DFT results

Task: estimate the DFT (PBEsol) result for In2LaRbCl6 (space group R3, No. 146) (ε_biax = +0.8% in the (10-10) plane) (remark: without LO-TO splitting).
Answer: highest-frequency Γ mode without LO–TO splitting 240 cm⁻¹